According to optB88-vdW//rev-vdW-DF2, H2O* → OH* + H* on Ru(0001) precovered with 2.9 tmm nm⁻² (1.02 nm² cell, tmm: trimethylenemethane) (remark: the same calculation in rev-vdW-DF2 missed its lab check on clean surfaces' barriers; it binds differently on the clean surface) has a change in apparent activation energy relative to the clean surface, both measured from the gas phase of 0.22 eV.